Formula, System, Theory, Remark, ²⁷Al isotropic hyperfine coupling constant [MHz], Axial part b of the aluminum-27 hyperfine interaction (A∥ = A_iso + 2b) [MHz]
AlN, "Si-O pair (Si(Al)–O(N)), charge -1, spin 1/2, about Cs symmetry, nucleus: Al with 4 N at 1.87 to 1.91 Å, 5.13 Å from the atom with the most spin, mean of 2 alike", r²SCAN on HSE06 geometries, the isotropic part lacks core polarization, 20.5, 0.92